| Compound | Symmetry | System | Theory | Remark | Result |
|---|---|---|---|---|---|
| beta-NaFeO2-type MgSiN$_{2}$ | - | - | MS-PBEl | - | volume 10.8 Å³/atom |
| Sc$_{2}$NiZn | No. 38 | lattice fixed to that of Y$_{2}$NiZn | DFT-HSE06 | without LO-TO splitting | top optical phonon 204 cm-1 |